{"formula": "EuIn₄", "case": "(110) thin film, film thickness ~9 Å", "xc": "HSE06 hybrid DFT", "calculated band-gap energy [eV]": 0.00}
{"formula": "orthorhombic CsBr₃", "sg": "Pnma", "case": "(001) face, film 14.3 angstroms in thickness", "xc": "HISS", "calculated band-gap energy [eV]": 4.07}
{"formula": "monoclinic Sb₅As₃Se₁₂", "sg": "Pm", "xc": "r²SCAN+rVV10", "calculated band-gap energy [eV]": 0.77}
{"formula": "cubic Ba₃AsO", "sg": "Pm-3m", "xc": "r2SCAN meta-GGA", "calculated band-gap energy [eV]": 0.00}
{"formula": "rhombohedral RhPt₃Pd₃", "sg": "R-3", "xc": "HSE06 hybrid DFT", "calculated band-gap energy [eV]": 0.00}
{"formula": "Pb4Se3Te", "sg": "Imm2", "case": "(100) surface, 9.3 Å film", "xc": "HSE06 hybrid DFT", "calculated band-gap energy [eV]": 0.89}
{"formula": "trigonal SrCaLaFe₃O₉", "sg": "P3m1", "xc": "HSE06 hybrid DFT", "calculated band-gap energy [eV]": 0.00}
{"formula": "trigonal Ce₂N₂Se", "sg": "P-3m1", "case": "(11-20) face, film 7.8 angstroms in thickness", "xc": "HSE06 hybrid DFT", "calculated band-gap energy [eV]": 2.18}